Calculated properties

## Sr<sub>2</sub>Bi<sub>2</sub>O<sub>2</sub>S<sub>3</sub> (C2/m)
DFT-PBEsol results
incompressibility: 50 GPa